We ran DFT (r2SCAN) on the point defect Sb_Hf in HfZrO4 [Pc, monoclinic] (polar orthorhombic phase, alternating Hf/Zr (001) layers, charge state +1) (remark: such values missed their lab check, which had only other elements) and found that its ΔEB(Zr 3d) relative to the perfect crystal (initial state, mean of 2 atoms 3.4 Å from the defect centre) is 0.21 eV, its ΔEB(Zr 3d) w.r.t. perfect bulk (initial-state approx., 1 atom, 3.5 Å from defect center) is 0.23 eV, its ΔEB(Zr 3d) w.r.t. perfect bulk (initial-state approx., 1 atom, 3.6 Å from defect center) is 0.08 eV and its ΔEB(Zr 3d) w.r.t. perfect bulk (initial-state approx., 1 atom, 3.7 Å from defect center) is 0.20 eV.

When the point defect S_O in monoclinic ZrO2 (charge state +2, at the O site coordinated by 3 Zr at 2.05–2.16 Å) is calculated with DFT (r2SCAN) (remark: such values missed their lab check, which had only other elements), the Zr 3d binding energy shift from the defect-free crystal in the initial-state approximation, for one atom 2.3 Å from the defect centre (lower value of 2 site types at this distance) is 0.34 eV, the Zr 3d BE(defective) − BE(pristine), initial state only, single atom, higher-valued of 2 kinds of site at 2.3 Å from the defect centre is 0.42 eV, the ΔEB(Zr 3d) w.r.t. perfect bulk (initial-state approx., 1 atom, 2.8 Å from defect center) is 0.46 eV and the ΔEB(Zr 3d) w.r.t. perfect bulk (initial-state approx., 1 atom, 3.2 Å from defect center) is 0.47 eV.